| formula | system | functional | remark | core-level N 1s binding energy (from the vacuum level of the adsorbate-free surface, calibrated to one measured line) [eV] |
|---|---|---|---|---|
| α-cristobalite SiO2(101) surface with 4.9 single silanol groups per nm² | N atom (in C7H12NOZr; bonded to 2 C and Zr) of the adsorbed product of the step O-Zr(C5H5)(NMe2)2* + H2O → O-Zr(C5H5)(NMe2)(OH)* + HNMe2 (earlier: ZrCp(NMe2)3 binds at O-H and loses NMe2 as HNMe2), at a coverage of 0.61/nm² | r2SCAN ΔSCF on r2SCAN+rVV10 geometries | its lab check passed, but had no case like this; the product may have lower forms | 403.44 |